Calculated properties

Within DFT (PBEsol), W3Ge2Si4 (Fmm2) is found to have a volume of 13.9 Å³ per atom.
Within HSE06@PBE, CdTeMoO6 (P-42_1m) is found to have a computed minimum vertical band gap of 4.736 eV. When it is measured, the band gap is 3.59 eV (tetragonal).